First-principles data

Formula, Space group, Case, Theory, Remark, Result
α-cristobalite SiO2(101) with 4.9 single silanols per nm², -, "In atom (in C4H10InO3; bonded to O and C, and to 2 O of the surface) of the adsorbed product of the step O-InEt2* + O3 → O-InEt(OOOEt)* (earlier: InEt3 binds at O-H and loses Et as C2H6), coverage 0.61 per nm²", PBEsol ΔSCF on r2SCAN+rVV10 geometries, not checked against measurements; the product may have lower forms, core-level In 3d5/2 binding-energy shift (relative to In bonded to 3 C in gaseous InEt3) 0.67 eV
bare NiAl(110), -, "ordered monolayer of the sulfonic acid C6H6O3S (R-SO3H → RSO3* + ½ H2, R = phenyl), 4.33 molecules per nm², 2 per cell", optB88-vdW on rev-vdW-DF2 geometries, not checked against measurements; noisy by about 0.05 eV, work function of the uncoated surface 4.88 eV
amorphous Ga-Zn mixed oxide with a molar Ga-to-Zn ratio of 2:1, -, "Ga atom (bonded to 4 O; 3.88 Å from the defect) at an O vacancy holding one H (charge +1; as H on metal; the missing O was bonded to 3 Ga; nearest metals Ga at 1.8 Å, Ga at 1.9 Å, Ga at 2.9 Å, Ga at 3.5 Å and Zn at 3.5 Å)", HSE06 on r2SCAN geometries, such values missed their lab check; a learned potential made the glass, quadrupole coupling C_Q of ⁷¹Ga 22.6 MHz
the reaction CH2C(O)CHCHCHCH* → CH2C(O)CHCHCHC* + H* on Pt(111), -, -, rev-vdW-DF2, this method missed its lab check, activation barrier from the adsorbed reactant 0.82 eV
the reaction ScCp3* → Sc(cyclo[CCHCHCHCH])Cp2* + H* on Sc/Si-terminated ScSi(010) (axes c < a < b), -, -, rev-vdW-DF2, -, C-H distance in the transition state (breaking bond) 1.63 Å; magnitude of the transition state's imaginary frequency (rigid slab) 871 cm-1; net Bader charge on the adsorbate in the transition state -1.39 e; zero-point correction to the forward barrier -0.18 eV
gas-phase dissociation SbCl3(PMe3) → SbCl3 + PMe3, -, -, CCSD(T)//ωB97X-D3(BJ), not checked against measurements, bond dissociation energy at 0 K 0.51 eV
Ir interstitial in a-AlN, -, "charge +1, mean over cells", r2SCAN meta-GGA, a learned potential made the glass; an electronic state is unsure, Bader charge of Ir (at the transition state of migration) -0.51 e; net spin moment (at the transition state of migration) 0.0 μB; distance from Ir to its nearest atom (at the transition state of migration) 1.94 Å; strain energy of the glass (at the transition state of migration) 4.26 eV
wurtzite gallium mononitride, -, "Os substitutional on Ga, in its lowest form at each charge", HSE06 hybrid DFT, not checked against measurements, "change in formation energy at a hydrostatic volume change of -1.5% (charge +1, Fermi level at the valence band top) 69 meV; change in formation energy at a hydrostatic volume change of +1.5% (charge +1, Fermi level at the valence band top) -66 meV; change in formation energy at -2% biaxial strain in the (001) plane (charge +1, Fermi level at the valence band top) 250 meV; change in formation energy at +2% biaxial strain in the (001) plane (charge +1, Fermi level at the valence band top) -102 meV; change in formation energy at -1% strain under uniaxial stress along [100] in the most favourable orientation (charge +1, Fermi level at the valence band top) 78 meV; change in formation energy at +1% strain under uniaxial stress along [100] in the most favourable orientation (charge +1, Fermi level at the valence band top) -6 meV"
cubic yttrium sesquioxide, -, "Ca–F defect pair (Ca(Y)–F(O)), charge -1, spin 1/2, on the Y site with 6 O at a mean 2.28 Å, about C1 symmetry, nucleus: O with 4 Y at 2.21 to 2.28 Å, 2.25 Å from the atom with the most spin", PBEsol on HSE06 geometries, "the sign means little, as η is near 1", quadrupole coupling eQVzz/h of ¹⁷O 0.79 MHz
monoclinic zirconium(IV) oxide, P2_1/c, "Ag substitutional on Zr, net spin 0 μB at charge +1 and 1 μB at charge 0", DD-r2SCAN, the same atoms are lower as another defect; the spin is unsure; one charge is never the lowest (negative U), mass-weighted displacement ΔQ between the charge states (+1/0) 4.09 amu^½ Å; largest displacement of an atom between the charge states (+1/0) 0.70 Å
indium at the coincidence-lattice interface between Ru(0001) and the O-terminated (0001) face of α-quartz SiO2, -, "substituting on the most compressed Ru site, one solute atom per 0.82 nm², matched at 13:4 surface cells, rotated by 13.9°, SiO2 strained by -0.9% and -0.9%", r2SCAN meta-GGA, "not checked against measurements; an idealized interface, with no sites tried inside the SiO2", segregation energy from a substitutional site in bulk Ru (negative if bound) -1.19 eV
InAlP2, P-4m2, Mn on In's site, DD-RSH-CAM, this method missed its lab check on levels, zero phonon line (electron capture at charge 0) 1.96 eV; relaxation energy (electron capture at charge 0) 0.16 eV; mean phonon energy (electron capture at charge 0) 35 meV; lower bound on the Huang Rhys factor (electron capture at charge 0) 4.6; classical barrier to nonradiative capture (electron capture at charge 0) 4.99 eV; emission peak if radiative (electron capture at charge 0) 1.80 eV
otherwise Cl-terminated Si(001)-(2×1), -, "reaction Si3H8(g) → Si3H7* + H* (dissociative adsorption) at the two atoms of one dimer (bare Si and bare Si), 2.36 nm² cell", transition-state theory on HSE06-D3(BJ)//r2SCAN+rVV10, r2SCAN+rVV10 missed its lab check on barriers, "log10 of the rate of crossing the barrier in s⁻¹ (from the gas at 1 Torr, per free site, 400 °C) 4.6; log10 of the rate of crossing the barrier in s⁻¹ (from the gas at 1 Torr, per free site, 600 °C) 3.7; log10 of the rate of crossing the barrier in s⁻¹ (from the gas at 1 Torr, per free site, 800 °C) 3.1; log10 of the rate of crossing the barrier in s⁻¹ (from the gas at 1 Torr, per free site, 1000 °C) 2.8; log10 of the rate constant of crossing the barrier in s⁻¹ (from the adsorbed state, 400 °C) 10.5; log10 of the rate constant of crossing the barrier in s⁻¹ (from the adsorbed state, 600 °C) 10.9"
"dissociation of adsorbed Si2H6 into adsorbed SiH3SiH2 and H on Cl-covered, Si-terminated tetragonal WSi2(112) (8.0 Cl nm⁻²)", -, 1.24 nm² cell, optB88-vdW//rev-vdW-DF2, the same calculation in rev-vdW-DF2 missed its lab check on clean surfaces' barriers; the surface itself rearranges; the layer has a lower arrangement that the search missed; the saddle has no imaginary mode on a rigid slab; may include a further rebuilding of the surface, activation barrier from the adsorbed reactant 0.88 eV
aqueous cleavage of the Hf-O bond of Hf(OH)3-OTi(OH)3 (a cluster model of doped or mixed HfO2) by acid hydrolysis with H3O⁺, -, "3 further explicit waters, etchant at 1 mol/L, hydrolysis", ωB97M-V/SMD//B3LYP-D4, "this method missed its lab check; includes the metal's uptake of water; the metal may hold too few waters; forms with a further bridge, which can be much lower, were left out", "Gibbs energy of the transition state relative to the separated reactants (Hf-O breaks, 25 °C) -12.1 kJ/mol"
HfO2, Pca21, "Ta on Hf's site next to interstitial H, charge -1, spin 1/2, about C1 symmetry", DD-PBE0 on HSE06 geometries, the electron may be partly the host's own, net spin on all the H atoms 0.05 electrons; net spin on all the Hf atoms 0.06 electrons; net spin on all the O atoms 0.23 electrons; net spin on all the Ta atoms 0.66 electrons
(111) face of bare gold, -, "ordered monolayer of the sulfonic acid C10H5F17O3S (R-SO3H → RSO3* + ½ H2, R = 1H,1H,2H,2H-perfluorodecyl), 3.43 molecules per nm², 1 per cell", optB88-vdW on rev-vdW-DF2 geometries, not checked against measurements; noisy by about 0.05 eV; without the herringbone reconstruction, work function of the uncoated surface 5.49 eV
bare AlN(10-10), -, "ordered monolayer of the phosphonic acid C12H27O3P (R-PO(OH)2 → RPO3H* + H*, R = dodecyl, H* on a surface anion), 2.59 molecules per nm², 2 per cell", r2SCAN+rVV10 on rev-vdW-DF2 geometries, "this kind of calculation missed its lab check; such changes were mostly too negative; protons moved, so the layer isn't quite the equation's product", "change in work function on coating (the step in the vacuum level, with no band bending) 1.23 eV"
fcc Cu Σ5(210)[001] symmetric tilt grain boundary with substitutional W, -, "one W atom per 0.14 nm² of boundary, pulled along its normal at 0 K with the lateral lattice held, 30-site bicrystal 3.6 Å across at its narrowest with boundaries 12 Å apart", RPBE, not checked against measurements; usually a few % past an instability, ideal tensile strength (the highest normal stress) 16.6 GPa
gaseous SiCpH, -, name: (cyclopentadienyl)hydridosilicon, binary-encounter-Bethe (BEB) theory on G0W0 levels//ωB97X-D3(BJ), not checked against measurements, electron energy at the peak of the ionization cross section 65 eV
NbSi2 (niobium disilicide), P6_222, diffusion of interstitial Mg, r2SCAN meta-GGA, -, Bader charge of Mg (at the transition state) 1.54 e; magnetic moment of Mg (at the transition state) 0 μB; relaxation volume (at the transition state) 21.5 Å³; shortest Mg-Si distance (at the transition state) 2.36 Å; shortest Mg-Nb distance (at the transition state) 2.58 Å
amorphous In-Ga-Zn oxide (In:Ga:Zn = 1:4:1), -, "O atom (bonded to 1 In and 2 Ga; 3.93 Å from the defect) at an O vacancy (charge 0; the missing O was bonded to 1 In and 2 Ga; nearest metals Ga at 1.8 Å, In at 1.8 Å, Ga at 2.6 Å, Ga at 3.3 Å and Ga at 3.3 Å)", r2SCAN meta-GGA, not checked against measurements; a learned potential made the glass; with the core hole its sign may differ, initial-state O 1s binding-energy shift (relative to its element's mean in the defect-free film) -0.31 eV; initial-state O 1s binding-energy shift (relative to the same atom without the defect) -0.11 eV
TiO2, P42/mnm, "rutile-type structure, in tension along [100], other stresses relaxed", r2SCAN meta-GGA, past the first instability in r2SCAN, "transverse strain (along [010], at 32.5% tensile strain) -10.3 %; transverse strain (along [010], at 35% tensile strain) -10.6 %"
fluorite calcium difluoride, -, "Na–O defect pair (Na(Ca)–O(F)), charge +2, atom: Na with 5 F at 2.12 to 2.56 Å and 1 O at 2.27 Å, part of the defect", r2SCAN meta-GGA, HSE06 may give another structure, Bader charge of Na (ground state) 0.88 e